formula; space group; case; method; average nearest-neighbor outward relaxation at the defect site [Å]; maximum displacement of a host atom from its unrelaxed position [Å]
Cd₂SSe; R3̄m; point defect S_Se⁰, 28-atom supercell; PBEsol; -0.071; 0.072